Calculated properties

* gaseous SiCl3(OiPr)⁺, doublet, cation of: trichloro(isopropoxy)silane: ωB97X-D3(BJ) isopropoxide Hirshfeld spin population 0.95